Calculated properties

Compound	Symmetry	System	experimental value	Theory	Remark	Result
PdAuAg	-	(100)-oriented slab, about 9 Å thick (on the ordered crystal's own axes)	-	HSE06	-	N(E) within ~0.2 eV of EF 0.245 states/eV per atom
Mn4CoNi3	Fmm2, no. 42	-	-	PBEsol	not the ground state; doubtful	E_f -0.01 eV atom⁻¹
ScNbO4	C2/c, no. 15	(010) face, 10.5 Å film	-	PBEsol	doubtful: the cells may differ in a second way, such as a distortion that only some of them made, so their differences needn't come from the stated change	surface energy σ 1.04 J m-2
HfNi2Ru4Zn	Amm2, no. 38	-	-	HSE06	-	bulk modulus B0 213 GPa
SrCa3Hf4Sb8	R-3m, no. 166	-	-	PBEsol	-	N(E) within ~0.4 eV of EF 0.258 states/eV per atom; CaHfSb2–SrHfSb2 mixing energy (R-3m endmembers as reference) 4.405 meV per atom
NiAl5	P4/mmm, no. 123	(110) face, 5.9 Å film	-	r2SCAN+rVV10	doubtful	N(E) within ~0.2 eV of EF 0.439 states/eV per atom
CsRbPdH4	I-4m2, no. 119	-	-	HSE06	-	bulk modulus B0 12 GPa
γ-WO3	-	Pd substitutional on W (site 1 of 2), 1 in 8	-	r²SCAN	-	highest spin magnetic moment among all atomic sites 0.167 Bohr magnetons
NbRhCo2	P4/mmm, no. 123	neutral Rh-site vacancy, 32-atom cell, from the pure elements	-	HSE06	doubtful: it includes the strain energy of another functional's geometry	formation enthalpy 3.17 eV
ZrIr2In	P4/mmm	neutral Ir-on-In antisite, 32-atom cell, from the pure elements	-	PBEsol	-	formation enthalpy -1.17 eV
Hg2Zn2S3Se	Pm	neutral Hg-on-Zn antisite (next to 2 S and 2 Se), 32-atom cell	-	revPBE0	-	calculated widest band gap in the vicinity of the Fermi level 2.017 eV; calculated occupied-unoccupied gap 2.017 eV
CaSc2Pt3	P4/mmm, no. 123	(110) face, 9.2 Å film	-	r2SCAN+SOC	doubtful: it includes the strain energy of another functional's geometry	surface energy σ 1.12 J m-2
Y8CTe3S3	R-3m, no. 166	neutral Y-site vacancy (5-fold site), 30-atom cell	-	LDA	-	N(E) within ~0.4 eV of EF 0.480 states/eV per atom
ZrTi4Ir	C2/m, no. 12	(100) face, 16.1 Å film	-	BEEF-vdW	-	N(E) within ~0.2 eV of EF 1.277 states/eV per atom
Cd2Zn2Hg2S3Se3	Cm, no. 8	-	-	LDA	-	average volume per atom 23.7 Å3/atom
NaIn2BiI6	R3, no. 146	-	-	HISS	-	bulk modulus B0 12 GPa
SnGe2Si4	C2	P substituting for Si (site 2 of 8), 1 in 16	-	HSE06	-	energy of substitution 0.54 eV
TiPdNiAu	I-4m2	(100) surface, 11.5 Å film	-	MS-B86bl	doubtful: it includes the strain energy of another functional's geometry	surface energy σ 2.09 J m-2
Y2RhPd	P4/mmm, no. 123	neutral Y-site vacancy, 32-atom cell, from the pure elements	-	HSE06	doubtful: it includes the strain energy of another functional's geometry	formation enthalpy 2.66 eV
MgPb2Se3	P-3m1	-	-	PBEsol	doubtful: the gap is so narrow that the bands may be crossed or inverted	calculated energy gap 0.11 eV
Cu2SiS3	Cmc2_1, no. 36	(100) face, 5.4 Å film	bulk Cu2SiS3 (phase not stated): band gap 2.56 eV	HSE06	-	calculated energy gap 2.72 eV
Sc2GaSn3	-	(001)-oriented slab, about 8 Å thick (on the ordered crystal's own axes), with Zn for the outermost Sn	-	MVS	doubtful	N(E) within ~0.2 eV of EF 0.849 states/eV per atom
Hf3Sn2S7Se3	P3m1	P substituting for Se (site 3 of 3), 1 in 9	-	r2SCAN+rVV10	doubtful: the moment doesn't fit the electron count, so bands are partly filled on this k-mesh	total magnetic moment per cell 0.750 Bohr magnetons; highest spin magnetic moment among all atomic sites 0.171 Bohr magnetons
NbWS3Se	Pm, no. 6	-	-	TM	doubtful: it includes the strain energy of another functional's geometry	E_f -0.97 eV atom⁻¹